According to r2SCAN-D4//ωB97X-D3(BJ), the reaction C2F5CN(g) + e⁻ → CF2CN⁻(g) + CF3⁺(g) + e⁻ (parent molecule: pentafluoropropionitrile) (remark: not checked against measurements) has a thermochemical threshold energy at 0 K of 10.66 eV.
At the r2SCAN + T-matrix and Boltzmann transport level, Ag on Ga's site in zinc-blende GaAs (space group F-43m) (charge -2, no free-carrier scattering, 1e20 defects/cm³, 300 K, relaxation-time approximation) (remark: this method missed its lab check on dopants that give free carriers; the defect's scattering is probably a little low) shows a phonon frequency (below which 50% of the heat is carried) of 1.7 THz and a phonon mean free path (below which 50% of the heat is carried) of 120 nm.
At the ωB97M-V/SMD//B3LYP-D4 with no outer waters level, [V(OH)(H2O)5]2+ in water (octahedral, triplet) shows a Wiberg bond order from V to hydroxide of 0.94, a lowest Wiberg bond order from V to water of 0.23 and a highest Wiberg bond order from V to water of 0.35.
According to r2SCAN, an In atom (bonded to 6 O at 2.05 to 2.55 Å) in amorphous InGaZnO_x (In/Ga/Zn molar ratio 2/2/1) (defect-free, quenched sample 3) (remark: such values missed their lab check, which had only other elements; a learned potential made the glass) has a quadrupole coupling C_Q of ¹¹⁵In of -251 MHz and a field-gradient asymmetry η of 0.81.
According to transition-state theory on ωB97M-V//r2SCAN+rVV10, H2 adsorbed on a-SiO2 with chemisorbed Mo(NMe2)3 (OH: 4.1 nm⁻², bound through O, formed from Mo(NMe2)4 + O-H* with HNMe2 released) (1.45 nm² cell, gas at 10 Pa) (remark: not checked against measurements; one patch of a glass that a learned potential made; the adsorbed molecule has a nearly broken bond; the slab has a lower form) has a log10 of the equilibrium fractional coverage by the intact molecule, ignoring reactions (250 °C) of -13.0.
At the HSE06 on r2SCAN geometries level, an O atom (bonded to 1 In, 1 Ga and 1 Zn; 3.84 Å from the defect) at an O vacancy (charge 0; the missing O was bonded to 2 In and 1 Ga; nearest metals In at 1.7 Å, In at 1.8 Å, Ga at 2.2 Å, Ga at 2.9 Å and In at 3.4 Å) in amorphous InGaZnO4 of low density (5.24 g/cm³) (remark: such values missed their lab check; a learned potential made the glass) shows a quadrupole coupling C_Q of ¹⁷O of 5.99 MHz.
According to transition-state theory on rev-vdW-DF2//r2SCAN+rVV10, MoCl5 adsorbed on amorphous Si3N4 with 4.3 F and 4.3 NH per nm² (1.16 nm² cell) (remark: not checked against measurements; one patch of a glass that a learned potential made; the slab has a lower form) has a Arrhenius activation energy of molecular desorption (250 °C) of 0.71 eV, a log10 of the rate constant of molecular desorption in s⁻¹ (150 °C) of 9.2, a log10 of the rate constant of molecular desorption in s⁻¹ (250 °C) of 10.8, a log10 of the rate constant of molecular desorption in s⁻¹ (350 °C) of 11.9 and a log10 of the rate constant of molecular desorption in s⁻¹ (450 °C) of 12.6.
According to r2SCAN, an O atom (bonded to 3 In; 1.67 Å from the defect) at interstitial H (charge -1; as a hydroxyl; nearest metals In at 2.6 Å, Zn at 2.7 Å, In at 2.7 Å, In at 2.7 Å and In at 2.8 Å) in amorphous InGaZnO_x (In/Ga/Zn molar ratio 2/1/2) (remark: not checked against measurements; a learned potential made the glass; it may ionize in a larger cell; metals trap two of the electrons, and in HSE06 such forms are almost never as stable as charge +1; includes a lasting rearrangement of the glass; without the cell's charged background, about 0.2 eV higher per unit of positive charge; with the core hole its sign may differ) has an initial-state O 1s binding-energy shift (relative to its element's mean in the defect-free film) of 0.35 eV and an initial-state O 1s binding-energy shift (relative to the same atom without the defect) of 0.25 eV.